| Crystal | Space group | System | experiment | Theory | Remark | Result |
|---|---|---|---|---|---|---|
| tetragonal RbCaF3 (rubidium calcium fluoride) | P4/mbm | (100) slab, 12.5 Å film | - | PBEsol | - | E_vac − E_VBM 7.32 eV |
| trigonal TeAs2 | P-3m1 | neutral point defect V_As (site 1 of 3), 63-atom cell | - | LDA | doubtful | net spin magnetic moment per cell 0.000 μB; maximum local spin moment 0.000 μB |
| monoclinic Ni8Pt3Fe3Mn2 | Pm | point defect Ag_Mn (next to 1 Fe, 1 Mn, 8 Ni and 2 Pt), 1 in 4 | - | r2SCAN | - | DOS within ~0.4 eV of EF 0.642 states/eV per atom; spin polarization P close to the Fermi level -50.33 %; net spin magnetic moment per cell 43.6 μB; maximum local spin moment 3.902 μB |
| ZnO | I4cm | (110) surface, 9.0 Å film | bulk ZnO (hexagonal): band gap = 3.2 eV (300 K, direct) | PBEsol | - | calculated band gap 1.42 eV |
| tetragonal Al5Pd4Co(110) | P4/mmm | 8.5 Å film | - | r2SCAN | doubtful | work function φ 4.85 eV |
| monoclinic AlCu4WTi2 | P2_1/m | - | - | PBEsol | - | DOS within ~0.4 eV of EF 0.668 states/eV per atom |
| tetragonal Zn3Pt | I4/mmm | - | - | HISS | - | DOS within ~0.4 eV of EF 0.172 states/eV per atom |
| IrO2 | - | (100) film, about 9 Å thick, with Se for the outermost O | - | PBEsol | - | calculated band gap 0.00 eV |
| W3Mo3Al2 | Pmm2 | Hf substituting for W (site 1 of 2), 1 in 12 | - | HSE06 | - | DOS within ~0.4 eV of EF 0.309 states/eV per atom |
| TiWSi | Pnma | Mg substituting for Ti, 1 in 8 | - | r2SCAN+SOC | - | ΔE_sub 1.90 eV |
| rhombohedral VAg3S3Se | R3m | neutral point defect Ag_i, 32-atom cell | - | r2SCAN | - | calculated largest Eg near the Fermi energy 0.512 eV; calculated gap between the highest occupied and lowest unoccupied levels 0.000 eV |
| zeta′-SnAu5 | - | point defect In_Sn, 1 in 4 | - | PBEsol | - | DOS within ~0.4 eV of EF 0.284 states/eV per atom |